| Crystal | Case | Method | Remark | O 1s binding energy shift in the initial-state approximation, relative to the O mean in the pristine film [eV] | Initial-state chemical shift of the O 1s XPS binding energy from the same atom's defect-free value [eV] |
|---|---|---|---|---|---|
| amorphous In-Ga oxide (In:Ga = 3:1) | O atom (bonded to 2 In and 1 Ga; to 3 In and 1 Ga without the defect; 2.75 Å from the defect) at an O vacancy holding one H (charge +1; as H on metal; the missing O was bonded to 3 In and 1 Ga; nearest metals In at 2.1 Å, In at 2.1 Å, Ga at 2.4 Å, In at 2.6 Å and In at 3.6 Å) | DFT-r2SCAN | not checked against measurements; a learned potential made the glass; without the cell's charged background, about 0.2 eV higher per unit of positive charge; with the core hole its sign may differ | 0.43 | 0.08 |
| amorphous In-Ga mixed oxide with a molar In-to-Ga ratio of 1:1 | O atom (bonded to 1 In and 2 Ga; 3.43 Å from the defect) at an O vacancy holding two H (charge +2; as one H on metal and a hydroxyl; the missing O was bonded to 2 In and 2 Ga; nearest metals Ga at 2.0 Å, In at 2.3 Å, Ga at 2.3 Å, In at 3.0 Å and In at 3.3 Å) | DFT-r2SCAN | not checked against measurements; a learned potential made the glass; without the cell's charged background, about 0.2 eV higher per unit of positive charge; with the core hole its sign may differ | -0.15 | 0.34 |
| amorphous oxide with a metal composition of In:Ga:Zn = 1:3:6 | O atom (bonded to 2 Ga and 1 Zn; 3.02 Å from the defect) at an O vacancy with one H 2.3 Å away (charge -1; as H on metal; the missing O was bonded to 1 Ga and 3 Zn; the metals nearest to the vacant site are Ga at 1.5 Å, Zn at 1.7 Å, Zn at 1.7 Å, Zn at 2.6 Å and In at 3.4 Å) | DFT-r2SCAN | not checked against measurements; a learned potential made the glass; metals trap two of the electrons, and in HSE06 such forms are almost never as stable as charge +1; without the cell's charged background, about 0.2 eV higher per unit of positive charge; with the core hole its sign may differ | -0.26 | -0.11 |
| amorphous In-Ga mixed oxide with a molar In-to-Ga ratio of 2:1 | O atom (bonded to 3 In; to 3 In and 1 Ga without the defect; 1.57 Å from the defect) at interstitial H (charge +1; as a hydroxyl; nearest metals In at 2.3 Å, In at 2.5 Å, In at 2.8 Å, In at 2.8 Å and In at 2.8 Å) | DFT-r2SCAN | not checked against measurements; a learned potential made the glass; without the cell's charged background, about 0.2 eV higher per unit of positive charge; with the core hole its sign may differ | -0.25 | -0.21 |
| amorphous oxide with a metal composition of In:Ga:Zn = 2:1:2 | O atom (bonded to 1 In, 1 Ga and 2 Zn; 3.38 Å from the defect) at an O vacancy (charge +2; the missing O was bonded to 2 In and 1 Zn; nearest metals In at 2.3 Å, Zn at 2.6 Å, Zn at 2.8 Å, In at 2.9 Å and Zn at 3.2 Å) | DFT-r2SCAN | not checked against measurements; a learned potential made the glass; without the cell's charged background, about 0.2 eV higher per unit of positive charge; with the core hole its sign may differ | 0.39 | -0.02 |
| amorphous oxide with a metal composition of In:Ga:Zn = 2:1:1 | O atom (bonded to 1 In, 2 Ga and 1 Zn; 3.82 Å from the defect) at an O vacancy holding one H (charge -1; as H on metal; the missing O was bonded to 1 In and 2 Ga; nearest metals Ga at 1.9 Å, Ga at 2.0 Å, In at 2.3 Å, In at 3.0 Å and Zn at 3.5 Å) | DFT-r2SCAN | not checked against measurements; a learned potential made the glass; it may ionize in a larger cell; metals trap two of the electrons, and in HSE06 such forms are almost never as stable as charge +1; without the cell's charged background, about 0.2 eV higher per unit of positive charge; with the core hole its sign may differ | 0.40 | 0.34 |
| amorphous Ga-Zn mixed oxide with a molar Ga-to-Zn ratio of 1:5 | O atom (bonded to 4 Zn; 3.03 Å from the defect) at interstitial H (charge +1; as a hydroxyl; nearest metals Zn at 2.4 Å, Zn at 2.4 Å, Zn at 2.5 Å, Zn at 2.5 Å and Zn at 2.7 Å) | DFT-r2SCAN | not checked against measurements; a learned potential made the glass; without the cell's charged background, about 0.2 eV higher per unit of positive charge; with the core hole its sign may differ | 0.08 | 0.12 |
| amorphous In-Ga mixed oxide with a molar In-to-Ga ratio of 1:2 | O atom (of a hydroxyl; neighbours Ga at 1.85 Å (which has 4 O), In at 2.35 Å (6 O), In at 2.49 Å (6 O); H at 1.013 Å; 1.01 Å from the defect) at interstitial H (charge +1; as a hydroxyl; nearest metals Ga at 2.4 Å, In at 2.8 Å, Ga at 2.8 Å, In at 3.0 Å and Ga at 3.1 Å) | DFT-r2SCAN | not checked against measurements; a learned potential made the glass; without the cell's charged background, about 0.2 eV higher per unit of positive charge; with the core hole its sign may differ | 0.85 | 1.36 |
| amorphous oxide with a metal composition of In:Ga:Zn = 3:2:1 | O atom (bonded to 1 In, 1 Ga and 2 Zn; 3.32 Å from the defect) at an O vacancy holding two H (charge +2; as one H on metal and a hydroxyl; the missing O was bonded to 2 In, 1 Ga and 1 Zn; nearest metals Zn at 1.8 Å, Ga at 1.9 Å, In at 2.8 Å, In at 2.8 Å and In at 3.2 Å) | DFT-r2SCAN | not checked against measurements; a learned potential made the glass; without the cell's charged background, about 0.2 eV higher per unit of positive charge; with the core hole its sign may differ | 0.73 | 0.21 |
| amorphous Ga-Zn mixed oxide with a molar Ga-to-Zn ratio of 1:1 | O atom (bonded to 2 Ga and 1 Zn; 3.14 Å from the defect) at an O vacancy (charge 0; the missing O was bonded to 2 Ga and 1 Zn; nearest metals Ga at 1.4 Å, Zn at 1.9 Å, Ga at 2.0 Å, Ga at 3.3 Å and Ga at 3.4 Å) | DFT-r2SCAN | not checked against measurements; a learned potential made the glass; with the core hole its sign may differ | -0.25 | -0.34 |
| amorphous Ga-Zn mixed oxide with a molar Ga-to-Zn ratio of 2:1 | O atom (bonded to 2 Ga and 1 Zn; 2.48 Å from the defect) at an O vacancy holding two H (charge +2; as one H on metal and a hydroxyl; the missing O was bonded to 2 Ga and 1 Zn; nearest metals Ga at 1.7 Å, Zn at 2.0 Å, Ga at 2.5 Å, Zn at 2.9 Å and Ga at 3.1 Å) | DFT-r2SCAN | not checked against measurements; a learned potential made the glass; includes a lasting rearrangement of the glass; without the cell's charged background, about 0.2 eV higher per unit of positive charge; with the core hole its sign may differ | -0.13 | 0.05 |
| amorphous oxide with a metal composition of In:Ga:Zn = 1:4:1 | O atom (bonded to 1 In, 1 Ga and 1 Zn; 3.41 Å from the defect) at an O vacancy (charge 0; the missing O was bonded to 2 Ga and 1 Zn; nearest metals Ga at 1.6 Å, Zn at 1.7 Å, Ga at 2.2 Å, Ga at 2.6 Å and In at 3.3 Å) | DFT-r2SCAN | not checked against measurements; a learned potential made the glass; with the core hole its sign may differ | -0.47 | -0.06 |